Calculated properties

Q: What does r2SCAN+rVV10 give for the (100) surface of tetragonal (P42/nmc) HfO2 (indexed on the primitive cell, with water at a chemical potential of -1.0 eV from a free molecule's energy at 0 K, lowest termination found) (remark: this method missed its lab check)?
A: The surface energy is 1.14 J/m².

Q: What does r2SCAN+rVV10 give for the (210) surface of antipolar orthorhombic (Pbca) Hf0.5Zr0.5O2 (long axis a, bare, lowest termination found) (remark: not checked against measurements)?
A: The surface energy is 1.97 J/m².